Simulation summary

Q: What does HSE06 hybrid DFT give for cubic cesium hafnium bromide (same cell size and shape as Cs₂PoBr₆)?
A: The calculated E_gap is 4.38 eV.

Q: What does MVS give for monoclinic Ca2 Cu2 La1 Lu1 Se6 [Pm]?
A: The electron effective mass m* is 0.52 m_0.

Q: What does EAM (force field) give for orthorhombic Al1 Cu1 Zr1 [Imma]?
A: The average volume per atom is 16.4 Å³ per atom.

Task: estimate the HSE06 hybrid DFT result for monoclinic S2 Sn1 W1 Y4 [P2/m].
Answer: θ_D from elastic constants 291.4 K